Calculated properties

With HISS, we obtain for an O vacancy with added 2 F near the interface of amorphous SiO2 on amorphous InGaZnO4 (1.6 Å into the amorphous SiO2 from interface 1) (remark: one site in one model; not checked against measurements) a ΔE of the passivation reaction with F2 molecules as reference, EF = midgap of a-InGaZnO4 (ΔE < 0 exothermic) of -5.02 eV and a passivation energy from 2 HF with H2 as by-product, negative when exothermic, Fermi level mid-gap in amorphous InGaZnO4 of 1.06 eV.